Calculated properties

Q: What does DFT (r2SCAN) give for SrRh(BO3)2 (R-3, No. 148)?
A: The unscreened Drude plasma frequency ħω_p is 1.00 eV, the lowest unscreened intraband plasma energy over electric-field directions is 0.43 eV, the lowest plasmon excitation energy is 0.82 eV, the extent of the optically clear region above the plasmon energy is 0.72 eV, the solar absorptance α_s (opaque) is 83 % and the VLT (10 nm film) is 82 %.

Q: What does DFT (r2SCAN) give for Sc4SbN3 (P63/mmc, No. 194)?
A: The unscreened Drude plasma frequency ħω_p is 4.45 eV, the lowest unscreened intraband plasma energy over electric-field directions is 2.80 eV, the lowest plasmon excitation energy is 13.84 eV, the −Re(ε)/Im(ε) at a wavelength of 633 nm is 0.87, the solar absorptance α_s (opaque) is 44 % and the VLT (10 nm film) is 63 %.

Task: estimate the DFT (r2SCAN) result for TiRh5Si (P4/mmm, No. 123).
Answer: unscreened Drude plasma frequency ħω_p 4.87 eV, lowest unscreened intraband plasma energy over electric-field directions 4.59 eV, lowest plasmon excitation energy 22.19 eV, solar absorptance α_s (opaque) 37 %, VLT (10 nm film) 14 % and energy width ΔE of the hyperbolic window 0.00 eV

Task: estimate the DFT (r2SCAN) result for LaMgCuGe2 (I-4m2, No. 119).
Answer: unscreened Drude plasma frequency ħω_p 3.31 eV, lowest unscreened intraband plasma energy over electric-field directions 2.99 eV, lowest plasmon excitation energy 14.02 eV, solar absorptance α_s (opaque) 49 %, VLT (10 nm film) 21 % and energy width ΔE of the hyperbolic window 0.00 eV

Task: estimate the DFT (r2SCAN) result for Ni2PdS4 (Fd-3m).
Answer: unscreened Drude plasma frequency ħω_p 3.02 eV, lowest plasmon excitation energy 4.75 eV, extent of the optically clear region above the plasmon energy 0.00 eV, −Re(ε)/Im(ε) at a wavelength of 633 nm 0.31, solar absorptance α_s (opaque) 43 % and VLT (10 nm film) 31 %

Q: What does DFT (r2SCAN) give for Sc3Sb2O2 (C2/m)?
A: The unscreened Drude plasma frequency ħω_p is 3.11 eV, the lowest unscreened intraband plasma energy over electric-field directions is 0.42 eV, the lowest plasmon excitation energy is 6.12 eV, the solar absorptance α_s (opaque) is 57 %, the VLT (10 nm film) is 36 % and the energy width ΔE of the hyperbolic window is 0.66 eV.

Q: What does DFT (r2SCAN) give for Sc2RhGa (P4/mmm, No. 123)?
A: The unscreened Drude plasma frequency ħω_p is 4.98 eV, the lowest plasmon excitation energy is 13.88 eV, the −Re(ε)/Im(ε) at a wavelength of 633 nm is 0.06, the solar absorptance α_s (opaque) is 45 %, the VLT (10 nm film) is 33 % and the energy width ΔE of the hyperbolic window is 0.00 eV.

Q: What does DFT (r2SCAN) give for Ba3In2Si4 (C2/m, No. 12)?
A: The unscreened Drude plasma frequency ħω_p is 1.71 eV, the lowest unscreened intraband plasma energy over electric-field directions is 1.15 eV, the lowest plasmon excitation energy is 11.31 eV, the solar absorptance α_s (opaque) is 54 %, the VLT (10 nm film) is 25 % and the energy width ΔE of the hyperbolic window is 0.00 eV.